Computed values

We ran PBE+D4 on a cubic strontium fluoride(111) slab (t$_{film}$ = 6.7 Å) and found that its conduction band minimum below the vacuum level is 1.33 eV.
We ran DFT-PBEsol on the (100) surface of Na3VO4 [I-42m] (10.0 Å film) and found that its conduction band minimum below the vacuum level is 2.53 eV.
We ran r2SCAN+D3(BJ)-ATM on an AlGa$_2$P$_2$As(11-20) slab [P3m1, trigonal] (t$_{film}$ = 5.9 Å) and found that its conduction band minimum below the vacuum level is 4.94 eV.
We ran DFT-HSE06 on the (001) surface plane of Ge (germanium) (5.8-Å-thick slab passivated with hydrogen) and found that its conduction band minimum below the vacuum level is 3.04 eV.
We ran DFT-r2SCAN on the (010) surface of CsGeBr2Cl [Cm] (12.0 Å film) and found that its conduction band minimum below the vacuum level is 2.98 eV.
We ran HSEsol on aluminum substituting for chromium in a sheet of GeCrTe$_3$ (16.7% Al doping) and found that its conduction band minimum below the vacuum level is 4.23 eV.
We ran DFT (LDA) on the (100) surface of Zr2O2STe [P21] (11.6 Å film) and found that its conduction band minimum below the vacuum level is 4.56 eV.
When the (111) surface plane of Si (silicon) (9.4-Å-thick slab passivated with hydrogen) is calculated with DFT-PBEsol, the conduction band minimum below the vacuum level is 3.78 eV.
When a tetragonal hafnium oxide(100) slab (t$_{film}$ = 8.9 Å) is calculated with rev-vdW-DF2, the conduction band minimum below the vacuum level is 2.12 eV. Experimentally, HfO2 (phase not stated) has an electron affinity of 2.5 eV.
We ran DFT-HSE06 on a tetragonal germanium dioxide(100) slab (t$_{film}$ = 4.4 Å) and found that its conduction band minimum below the vacuum level is 5.64 eV.
When a 2D slab of ordered GaTe$_{0.5}$Se$_{0.5}$ is calculated with DFT-PBE (remark: doubtful), the conduction band minimum below the vacuum level is 3.96 eV.
When the (11-20) surface of PbMgSe2 [R-3m] (8.1 Å film) is calculated with DFT-r2SCAN, the conduction band minimum below the vacuum level is 3.19 eV.
When the (010) surface plane of indium gallium aluminum nitride (InGa$_4$AlN$_6$) [Cm, monoclinic] (t$_{film}$ = 4.9 Å) is calculated with PBE0@PBE, the conduction band minimum below the vacuum level is 3.78 eV.
When the (0001) surface plane of Y$_2$O$_3$ (yttrium oxide) [R-3c, rhombohedral] (t$_{film}$ = 10.1 Å) is calculated with optB86b-vdW, the conduction band minimum below the vacuum level is 1.72 eV. Measurements on Y2O3 (Ia-3) find an electron affinity of 1.84 eV.
When a CuPt-type In$_{0.5}$Ga$_{0.5}$As(11-20) slab (t$_{film}$ = 8.3 Å) is calculated with DFT-r2SCAN, the conduction band minimum below the vacuum level is 3.83 eV.
We ran DFT-PBE on a 2D slab of TiPI [P3m1, trigonal] (2 ML) (remark: doubtful) and found that its conduction band minimum below the vacuum level is 3.76 eV.